First-principles data

Within GGA-PBE, InGaAlAs3 (No. 8) is found to have a mean distance from the As site to its 4 nearest neighbours of 2.550 Å. Al3As3N8 (No. 6) was studied in GGA-PBEsol, where its mean distance from the As site to its 4 nearest neighbours equals 1.833 Å.